First-principles data

* orthorhombic TiVSi2 in Cmmm: GGA-PBEsol D(E) averaged from about 0.2 eV below to about 0.2 eV above E_F 0.631 states/eV per atom, Voigt–Reuss–Hill shear modulus 67.46 GPa, VRH-averaged elastic modulus E 177.5 GPa
* hexagonal elemental tin (Sn) in P63/mmc, (0001) surface plane, 15.4-Å-thick slab passivated with hydrogen: LDA D(E) averaged from about 0.2 eV below to about 0.2 eV above E_F 0.022 states/eV per atom
* hexagonal molybdenum monophosphide: rev-vdW-DF2 D(E) averaged from about 0.2 eV below to about 0.2 eV above E_F 0.399 states/eV per atom, ⟨v_F⟩ 6.079 10⁵ m/s
* monoclinic TiIrO4 in P21/c, (010) surface plane, 9.7 Å thick film: GGA-PBE D(E) averaged from about 0.2 eV below to about 0.2 eV above E_F 0.372 states/eV per atom
* orthorhombic MnCoB4 in Pmm2: LDA D(E) averaged from about 0.2 eV below to about 0.2 eV above E_F 0.270 states/eV per atom
* monoclinic RuCoGeSi in P21, (100) surface plane, 13.9 Å thick film: LDA D(E) averaged from about 0.2 eV below to about 0.2 eV above E_F 0.624 states/eV per atom, near-E_F spin polarization -7.33 %, maximum atom-resolved spin moment 0.430 μ_B
* trigonal Co2NiSi6 in P-3m1, (11-20) surface plane, 3.8 Å thick film: r²SCAN D(E) averaged from about 0.2 eV below to about 0.2 eV above E_F 0.438 states/eV per atom
* delta′-dititanium nitride in I41/amd, (001) surface plane, 6.6 Å thick film: GGA-PBE D(E) averaged from about 0.2 eV below to about 0.2 eV above E_F 0.693 states/eV per atom
* tetragonal ThCu2Si2 in P4/nmm, (100) surface plane, 4.1 Å thick film: GGA-PBEsol (remark: doubtful) D(E) averaged from about 0.2 eV below to about 0.2 eV above E_F 0.658 states/eV per atom
* hcp metallic rhodium, (0001) surface plane, 8.8 Å thick film: LDA D(E) averaged from about 0.2 eV below to about 0.2 eV above E_F 2.078 states/eV per atom
* tetragonal Fe2AsCl in P4mm: LDA D(E) averaged from about 0.2 eV below to about 0.2 eV above E_F 0.526 states/eV per atom, ⟨v_F⟩ 2.803 10⁵ m/s, near-E_F spin polarization 12.87 %, maximum atom-resolved spin moment 2.210 μ_B
* B2 MgLa in Pm-3m, (110) surface plane, 14.0 Å thick film: GGA-PBE D(E) averaged from about 0.2 eV below to about 0.2 eV above E_F 1.134 states/eV per atom
* CoFe in Cmmm, (100) surface, 7.0 Å film: GGA-PBEsol D(E) averaged from about 0.2 eV below to about 0.2 eV above E_F 1.101 states/eV per atom, near-E_F spin polarization -70.70 %, maximum atom-resolved spin moment 2.904 μ_B
* RuAl2Co in Fm-3m, (110) surface, 8.2 Å film: GGA-PBE D(E) averaged from about 0.2 eV below to about 0.2 eV above E_F 0.871 states/eV per atom
* In in Cmce, (001) surface, 12.6 Å film: GGA-PBEsol (remark: doubtful) D(E) averaged from about 0.2 eV below to about 0.2 eV above E_F 0.371 states/eV per atom
* orthorhombic ordered W0.25Mo0.75C in Imm2: GGA-PBEsol D(E) averaged from about 0.2 eV below to about 0.2 eV above E_F 0.194 states/eV per atom
* Fe2CoNi in P4/mmm, (110) surface, 3.4 Å film: LDA D(E) averaged from about 0.2 eV below to about 0.2 eV above E_F 1.356 states/eV per atom, near-E_F spin polarization -55.51 %, maximum atom-resolved spin moment 2.630 μ_B
* ordered W0.5Mo0.5Si2, slab cut parallel to the (100) plane, ~8 Å thick ({001} of the parent tetragonal lattice): r²SCAN D(E) averaged from about 0.2 eV below to about 0.2 eV above E_F 0.416 states/eV per atom
* cubic Co3Au in Pm-3m: LDA D(E) averaged from about 0.2 eV below to about 0.2 eV above E_F 1.137 states/eV per atom, ⟨v_F⟩ 3.346 10⁵ m/s, near-E_F spin polarization -74.54 %, maximum atom-resolved spin moment 1.617 μ_B
* orthorhombic NbW2Mo in Cmm2, (010) surface plane, 6.7 Å thick film: r²SCAN D(E) averaged from about 0.2 eV below to about 0.2 eV above E_F 0.898 states/eV per atom
* orthorhombic V2WGe6 in C222: GGA-PBE D(E) averaged from about 0.2 eV below to about 0.2 eV above E_F 0.511 states/eV per atom
* SrCu2Ge2 in I4/mmm, (100) surface, 8.4 Å film: PBE+D3(BJ) (remark: doubtful) D(E) averaged from about 0.2 eV below to about 0.2 eV above E_F 0.419 states/eV per atom
* trigonal MnNiSeTe in P3m1, (11-20) surface plane, 3.9 Å thick film: r²SCAN (remark: doubtful) D(E) averaged from about 0.2 eV below to about 0.2 eV above E_F 0.576 states/eV per atom, near-E_F spin polarization 91.57 %, maximum atom-resolved spin moment 4.086 μ_B
* rhombohedral Hf2Zr2CN3 in R3m, (11-20) surface plane, 8.1 Å thick film: r²SCAN D(E) averaged from about 0.2 eV below to about 0.2 eV above E_F 0.402 states/eV per atom
* tetragonal CdSnS2 in P4/mmm, (110) surface plane, 11.1 Å thick film: GGA-PBE D(E) averaged from about 0.2 eV below to about 0.2 eV above E_F 0.153 states/eV per atom
* orthorhombic CoNiGeSi in Pmn21: PW91 D(E) averaged from about 0.2 eV below to about 0.2 eV above E_F 0.388 states/eV per atom
* rhombohedral FeCoSi4 in R-3m, (11-20) surface plane, 3.8 Å thick film: r²SCAN (remark: doubtful) D(E) averaged from about 0.2 eV below to about 0.2 eV above E_F 0.753 states/eV per atom
* NbFe6Ge6 in P6/mmm, (10-11) surface, 11.5 Å film: GGA-PBE D(E) averaged from about 0.2 eV below to about 0.2 eV above E_F 0.914 states/eV per atom, near-E_F spin polarization -10.77 %, maximum atom-resolved spin moment 2.232 μ_B
* hexagonal Sr3CrN3 in P63/m, (0001) surface plane, 7.8 Å thick film: GGA-PBEsol (remark: doubtful: a reported test of magnetic order or of stability may not show what is said of it) D(E) averaged from about 0.2 eV below to about 0.2 eV above E_F 0.338 states/eV per atom
* CsCl-type nickel monoaluminide: WC D(E) averaged from about 0.2 eV below to about 0.2 eV above E_F 0.424 states/eV per atom
* Co, (111) film, about 8 Å thick, with Rh for the outermost Co: GGA-PBE D(E) averaged from about 0.2 eV below to about 0.2 eV above E_F 1.454 states/eV per atom, near-E_F spin polarization -36.89 %, maximum atom-resolved spin moment 1.877 μ_B
* orthorhombic MoPt2 in Immm, (001) surface plane, 16.5 Å thick film: r2SCAN+rVV10 D(E) averaged from about 0.2 eV below to about 0.2 eV above E_F 0.720 states/eV per atom